First-principles data

Calculations on a (0 0 1)-oriented SrAg2AlSe4 surface (I222) (7.8 Å film) with r2SCAN yield a surface energy of 0.37 J/m².
Calculations on a (10-11)-oriented Ta3Nb4Co6 surface (R-3m) (8.4 Å film) with HSE06 yield a work function of 4.14 eV.
With r2SCAN, we obtain for PdPtF8 (Imm2) a formation energy of -1.40 eV per atom.
With r²SCAN+D3(BJ)-ATM+SOC, we obtain for a nanosheet of ordered MoS1.25Se0.5Te0.25 (Pm) (1 layer) a hole mass (harmonic mean over directions) of 0.576 m_e.
With HSE06, we obtain for Cl substituting for Ge in B20 RuGe (P213) (12.5% Cl) a calculated gap between filled and empty levels of 0.000 eV, a net spin moment of the cell of 1 μB and a largest spin moment on one atom of 0.256 μB.
With PBEsol, we obtain for SnPbSi8Ge8C2 (P1) a mean distance from Pb to its nearest neighbour of 2.343 Å.
Calculations on Lu2C3N6 (R32) with PET-OMAD-S (machine-learned potential) yield a bulk modulus of 83 GPa.
With r²SCAN+SOC, we obtain for a (0001)-oriented Ti2Pt3Zn2 surface (R-3m) (19.9 Å film) a density of states within about 0.2 eV of the Fermi level of 0.435 states/eV per atom.
Calculations on beta-Mg2P2O7 with HLE16 (remark: doubtful) yield a hole mass (harmonic mean over directions) of 3.026 m_e.
With r2SCAN, we obtain for the (001) surface of HfVO4 (P21/c) (9.7 Å film) a largest spin moment on one atom of 0.827 μB.
Calculations on a neutral antimony-on-arsenic antisite (site 1 of 4) in ordered GaAs0.625Sb0.375 (P-4) (32-atom cell) with r2SCAN yield a mean outward shift of the defect site's first shell of neighbours of 0.123 Å and a largest shift of a host atom of 0.124 Å.
With LDA, we obtain for ScGeTe3 (P21/m) a calculated band gap of 0.00 eV.
Calculations on the (001) surface of TiTa2Nb6 (C2/m) (10.0 Å film) with r2SCAN yield a work function of 3.89 eV.
Calculations on a (1 0 0)-oriented Ru2AlP surface (Cmcm) (7.7 Å film) with r²SCAN+rVV10 yield a surface energy of 2.42 J/m².
With HISS, we obtain for Mg3BN3 (P4/mmm) a calculated widest gap near the Fermi level of 1.827 eV and a calculated gap between filled and empty levels of 1.827 eV.
Calculations on a slab model of the (110) surface of TiTa2Ru4Al (about 9 Å thick, with Ir for the outermost Al) with HSE06 yield a calculated band gap of 0.00 eV.
Calculations on a neutral vacancy on the selenium sublattice (site 3 of 3) in ordered In0.75Ga0.25Se0.75S0.25 (R3m) (32-atom cell) with r²SCANh yield a calculated widest gap near the Fermi level of 1.051 eV and a calculated gap between filled and empty levels of 1.051 eV.
With PBEsol, we obtain for the (101) surface of Sr3Co2O4Cl2 (I4/mmm) (7.6 Å film) a work function of 4.00 eV.
With LDA, we obtain for a neutral K vacancy in KYO2 (P63/mmc) (32-atom cell) a calculated widest gap near the Fermi level of 4.057 eV and a calculated gap between filled and empty levels of 0.000 eV.
With HSE06+D3(BJ), we obtain for ordered PtS0.8Se1.2 (P3m1) (remark: doubtful: it relaxed to a cell whose proportions differ from the given one's by over 8%) a calculated gap between filled and empty levels of 0.000 eV.
With r²SCAN+rVV10, we obtain for a substitutional bismuth impurity at the cobalt site in B2 TiCo (Pm-3m) (1 in 16) a density of states within about 0.4 eV of the Fermi level of 0.725 states/eV per atom, a spin polarisation near the Fermi level of 61.28 %, a net spin moment of the cell of 15.94 μB and a largest spin moment on one atom of 1.539 μB.
Calculations on neutral interstitial boron in Zr2PtGa3 (P63/mmc) (36-atom cell) with N12 yield a density of states within about 0.4 eV of the Fermi level of 0.658 states/eV per atom.
Calculations on a substitutional cadmium impurity at the zinc site (next to 2 Ni and 7 Zn) in NiZn6 (Cmcm) (1 in 24) with HISS yield a density of states within about 0.4 eV of the Fermi level of 0.195 states/eV per atom.
With r2SCAN, we obtain for MoNiAu2 (P4mm) a formation energy of 0.09 eV per atom.
Calculations on a slab model of the (111) surface of CmPd3 (about 7 Å thick) with HISS (remark: not the ground state) yield a calculated band gap of 0.00 eV.
Calculations on neutral interstitial helium in Yb3Pd4 (R-3) (28-atom cell) with PBEsol yield a largest shift of a host atom of 0.307 Å.
With r²SCAN+rVV10, we obtain for a (0001)-oriented AgAl surface (P63/m) (9.4 Å film) a work function of 4.35 eV.
Calculations on a neutral vacancy on the iridium sublattice (site 1 of 5) in ScHf3Ir12 (P4/mmm) (32-atom cell, from the pure elements) with HSE06 (remark: doubtful: it includes the strain energy of another functional's geometry) yield a formation energy of 3.10 eV.
With PET-OMat-S (machine-learned potential), we obtain for a substitutional sulfur impurity at the phosphorus site (site 2 of 3) in Al7P3AsSb3 (R3m) (1 in 9) a substitution energy of 0.19 eV.
Calculations on ScSe5 (Cmcm) with r²SCAN+D3(BJ) yield a volume of 25.7 Å³ per atom.
Calculations on a (10-10)-oriented CePtIn surface (P-62m) (6.5 Å film) with r2SCAN yield a density of states within about 0.2 eV of the Fermi level of 2.803 states/eV per atom.
With rev-vdW-DF2, we obtain for Sc4C3 (I-43d) a calculated widest gap near the Fermi level of 0.325 eV and a calculated gap between filled and empty levels of 0.325 eV.